Computed values

MACE-MPA-0 (machine-learned potential) run on La3MnGaS7 in P63 (remark: not the ground state) finished: K0 = 49 GPa